SiONH [Pna21]
functional: HSE06
calculated smallest direct gap: 6.44 eV

AgMnF6 [P-1]
functional: DFT (HSE06)
energy gap Eg of the HSE06 starting point for one-shot GW: 2.31 eV

Na6CuPd2O6 [Cmmm]
functional: r²SCAN
remark: the magnetic order is undecided
maximum local moment m_max: 0.61 Bohr magnetons
saturation magnetisation μ_0M_s: 0.05 T
ferromagnetic stabilization energy relative to the lowest competing magnetic order: 0.0 meV per magnetic atom

YAlF6 [Imma]
functional: PBE
calculated energy gap: 7.34 eV

ZrP2S6 [P42/m]
functional: r²SCAN+D4
ρ_calc: 2.67 g/cm3
energy above the convex hull of competing phases: -15 meV/atom

TiNbO4 [Cmmm]
functional: r²SCAN
volume: 11.2 Å³/atom

NiPdF4 [P-421m]
functional: r²SCAN+U
maximum altermagnetic spin splitting: 0.33 eV
average altermagnetic (AM) splitting of opposite-spin bands: 0.046 eV
E(lowest non-altermagnetic order) − E(lowest altermagnetic order): 5.4 meV per magnetic atom

TiV2O7 [C2]
functional: r²SCAN
volume: 18.6 Å³/atom

CaTiO3 [R-3]
functional: DD-RSH-CAM
offset of the lowest direct gap above the band gap calculated with DD-RSH-CAM: 0.01 eV

Zn2(OH)4·5H2O [P1]
functional: r²SCAN+rVV10
volume: 7.9 Å³/atom

Li3Mn2GeP [P4mm]
functional: PBE
ΔHf: -0.31 eV/atom

Cu(NO3)2 [P-1]
functional: r²SCAN+rVV10
ρ_calc: 3.12 g/cm3
crystal binding energy relative to isolated atoms: 3.84 eV/atom

ordered Hf0.5Zr0.5Ge2 [Amm2]
functional: r²SCAN
ΔHf: -0.55 eV/atom

RbCuPd2S4 [C2/m]
functional: r²SCAN
ρ_calc: 4.04 g/cm3
energy above the convex hull of competing phases: 49 meV/atom
crystal binding energy relative to isolated atoms: 3.66 eV/atom

Hf2Ir6B [P4/mmm]
functional: r²SCAN
ΔHf: -0.86 eV/atom

CsMnCl4 [Cmcm]
functional: r²SCAN+U+rVV10
volume: 29.7 Å³/atom

HgPtSe3 [C2/m]
functional: HSE06
calculated smallest direct gap: 1.47 eV

Ca2FeTaO6 [R3]
functional: r²SCAN+U
ρ_calc: 5.77 g/cm3
energy above the convex hull of competing phases: 20 meV/atom

MgNi [Pm-3m]
functional: r²SCAN
net spin moment: 0.10 μ_B/atom

BaSn2S5 [P1]
functional: r²SCAN+rVV10
net spin moment: 0.00 μ_B/atom

Pb2(C2O4)Cl2 [C2/m]
functional: r²SCAN+rVV10
G-modulus: 22 GPa
Young's modulus E: 57 GPa

Na2CdS2 [Ibam]
functional: r²SCAN
ΔHf: -1.07 eV/atom

FeCoIr [I4mm]
functional: PBE
net spin moment: 0.00 μ_B/atom

NaBa2Lu5O10 [P21/c]
functional: HSE06
calculated energy gap: 4.92 eV